DFT results

ωB97X-D3(BJ) run on gaseous TiClI, name: chloroiodotitanium finished: vibrational zero-point energy = 0.044 eV